DFT results

We ran r²SCAN and r²SCAN+rVV10 on WOF4 in I4 (remark: signs depend on the cell's orientation) and found that its r33 (electronic contribution) is 2.67 pm/V, its r13 (electronic contribution) is 0.73 pm/V, its r51 (electronic contribution) is 0.58 pm/V and its r41 (electronic contribution) is 0.00 pm/V.
We ran DFT (r2SCAN) on beryllium sulfide in #186 (remark: signs depend on the cell's orientation) and found that its r33 (electronic contribution) is -0.54 pm/V, its r13 (electronic contribution) is 0.24 pm/V and its r51 (electronic contribution) is 0.24 pm/V.
We ran DFT (r2SCAN) on La3Si6N11 in #100 (remark: signs depend on the cell's orientation) and found that its r33 (electronic contribution) is 0.27 pm/V, its r13 (electronic contribution) is -0.57 pm/V and its r51 (electronic contribution) is -0.61 pm/V.
When Ag3VTe4 in #215 is calculated with r²SCAN and r²SCAN+rVV10 (remark: signs depend on the cell's orientation), the r41 (electronic contribution) is 0.08 pm/V.
We ran r²SCAN and r²SCAN+rVV10 on ordered Mg0.5Zn0.5Te in #26 (remark: signs depend on the cell's orientation) and found that its r33 (electronic contribution) is -2.78 pm/V, its r23 (electronic contribution) is 1.24 pm/V, its r42 (electronic contribution) is 1.20 pm/V, its r13 (electronic contribution) is 1.07 pm/V and its r51 (electronic contribution) is 1.06 pm/V.
We ran DFT (r2SCAN) on palladium tetrafluoride in #43 (remark: signs depend on the cell's orientation) and found that its r51 (electronic contribution) is 6.84 pm/V, its r13 (electronic contribution) is 5.02 pm/V, its r42 (electronic contribution) is 5.07 pm/V, its r23 (electronic contribution) is 3.69 pm/V and its r33 (electronic contribution) is -0.33 pm/V.
When ordered LiTa0.125Nb0.875O3 in #146 is calculated with DFT (r2SCAN) (remark: signs depend on the cell's orientation), the r33 (electronic contribution) is -3.97 pm/V, the r51 (electronic contribution) is -1.05 pm/V, the r13 (electronic contribution) is -1.00 pm/V, the r22 (electronic contribution) is 0.10 pm/V, the r11 (electronic contribution) is 0.02 pm/V and the r41 (electronic contribution) is 0.00 pm/V.
We ran DFT (r2SCAN) on SrAl2O4 in P63 (remark: signs depend on the cell's orientation) and found that its r41 (electronic contribution) is 0.00 pm/V, its r33 (electronic contribution) is 0.07 pm/V, its r13 (electronic contribution) is -0.01 pm/V and its r51 (electronic contribution) is -0.01 pm/V.
We ran DFT (r2SCAN) on Al8SbAs7 in F-43m (remark: signs depend on the cell's orientation) and found that its r41 (electronic contribution) is 1.66 pm/V.
We ran DFT (r2SCAN) on ordered Mg0.5Zn0.5Se0.5S0.5 in #156 (remark: signs depend on the cell's orientation) and found that its r22 (electronic contribution) is 0.95 pm/V, its r13 (electronic contribution) is 0.53 pm/V, its r51 (electronic contribution) is 0.53 pm/V and its r33 (electronic contribution) is -0.64 pm/V.
When ZnZrNb2O8 in #3 is calculated with DFT (r2SCAN) (remark: signs depend on the cell's orientation), the r43 (electronic contribution) is -0.04 pm/V, the r63 (electronic contribution) is 0.03 pm/V, the r22 (electronic contribution) is 0.35 pm/V, the r61 (electronic contribution) is -0.25 pm/V, the r41 (electronic contribution) is 0.03 pm/V and the r12 (electronic contribution) is -0.22 pm/V.
We ran r²SCAN and r²SCAN+rVV10 on Se3S2 in #9 (remark: signs depend on the cell's orientation) and found that its r11 (electronic contribution) is -3.89 pm/V, its r62 (electronic contribution) is -0.86 pm/V, its r21 (electronic contribution) is -1.32 pm/V, its r31 (electronic contribution) is 1.30 pm/V, its r13 (electronic contribution) is -1.07 pm/V and its r53 (electronic contribution) is 1.23 pm/V.